r2SCAN0+SOC predicts that the indium aluminum arsenide InAlAs2 [P3m1] has a calculated smallest direct gap of 1.933 eV.
rev-vdW-DF2 predicts that C8H4I2O2 [C2/c] has a calculated smallest direct gap of 3.235 eV.
DFT (PBEsol) gives SnSi3O8 [P2/m] a calculated smallest direct gap of 3.025 eV.
M05 predicts that In2Ga2BAs5 [Cm] (+2% uniaxial strain along [100]) has a calculated smallest direct gap of 1.421 eV.
HSE06+D3(BJ) predicts that C2HCl5 [Pnma] has a calculated smallest direct gap of 6.064 eV.
HSE06 hybrid DFT predicts that Pb4SnSe2Te3 [I4mm] has a calculated smallest direct gap of 0.506 eV.
TASK gives Al2SeS [Cm] a calculated smallest direct gap of 3.608 eV.
HSE06+D3 predicts that C3H5NTe2 [P-1] (at 1 GPa) has a calculated smallest direct gap of 2.784 eV.
r2SCAN0 predicts that SrCaGe4O10 [P1] has a calculated smallest direct gap of 5.587 eV.
Measurements on Al0.5In0.5N (alloy, wurtzite, P63mc) find an optical gap of 2.56 eV (film, sputtered on sapphire, degenerate n-type 10^20-10^21 cm-3, Burstein-Moss shifted). HSE06@PBE predicts that the indium aluminum nitride InAlN2 [C2/m] has a calculated smallest direct gap of 3.030 eV.
Experiment gives CdS (P63mc) a band gap of 2.42 eV (bulk). DD-r2SCANH predicts that wurtzite CdS has a calculated smallest direct gap of 2.545 eV.
In experiments on Cu2ZnSiTe4 (I-42m), the band gap is 1.47 eV (tetragonal). evGW0@r2SCAN predicts that stannite Cu2ZnSiTe4 [I-42m] has a calculated smallest direct gap of 0.955 eV.
HSE06+D3(BJ) predicts that the magnesium cadmium zinc oxide MgCd2ZnO4 [Pmm2] has a calculated smallest direct gap of 1.999 eV.
In the lab, SnS2 (CdI2 type (C6), P-3m1) at ambient pressure shows a smallest direct gap of 2.88 eV (direct transition, optical absorption). rev-vdW-DF2 predicts that 4H-SnS2 (at 2 GPa) has a calculated smallest direct gap of 1.222 eV.
DFT (PBEsol) predicts that the lithium tantalum ruthenium silicide LiTaRuSi [F-43m] has a calculated smallest direct gap of 1.641 eV.
HSE06 hybrid DFT predicts that Cd2Hg3S5 [R3m] (-2.4% uniaxial strain along [1-100]) has a calculated smallest direct gap of 0.893 eV, an energy relative to the unstrained cell of 2.436 meV/atom and a uniaxial stress, positive in tension of -1.185 GPa.
HSE06 hybrid DFT predicts that Rb2MgIBr3 [Immm] (at 1.5 GPa) has a calculated smallest direct gap of 4.919 eV.
HSE06 hybrid DFT gives Cu2HgSiS2Te2 [Fmm2] a calculated smallest direct gap of 0.806 eV.
Experiment gives unstrained Ga2O3 (β, C2/m) a smallest direct gap of 4.9 eV (ARPES). DD-RSH-CAM predicts that Ga2O3 [Pnma] (on the lattice of Sc2O3) has a calculated smallest direct gap of 3.641 eV.
r2SCAN meta-GGA predicts that Ba2Sr2PbGeS8 [Pm] has a calculated smallest direct gap of 1.689 eV.
HSE06 hybrid DFT predicts that the barium titanium oxide BaTi2O5 [C2/m] has a calculated smallest direct gap of 3.865 eV.
HSE06+D3(BJ) predicts that C3H5N5 [P21/c] (at 4 GPa) has a calculated smallest direct gap of 4.797 eV.
HSE06+D3 gives BSF [Amm2] a calculated smallest direct gap of 4.067 eV.
HSE06 hybrid DFT gives GeSi2 [P-3m1] (+2.4% biaxial strain in the (0001) plane, other dimensions held) a calculated smallest direct gap of 0.805 eV, an energy relative to the unstrained cell of 16.32 meV/atom and a mean in-plane stress, positive in tension of 5.106 GPa.